First-principles data

[TASK] defect complex V_O + 2 H near the heterointerface of an amorphous Al₂O₃ film on amorphous InGaZn₄O₇, 2.2 angstroms inside the InGaZn₄O₇ (amorphous) from interface 1 (remark: one site in one model; one charge is only metastable; the same calculation in HSE06 missed its lab check): E(+2/+1) − EV, with EV of amorphous InGaZn₄O₇ = 3.43 eV
[TASK] an O vacancy near the interface of amorphous HfO2 on amorphous InGaZn4O7, 6.7 Å into the amorphous InGaZn4O7 from interface 1 (remark: one site in one model; one charge is only metastable; a lower structure may be missing; the same calculation in HSE06 missed its lab check): E(+2/+1) − EV, with EV of amorphous InGaZn₄O₇ = 3.70 eV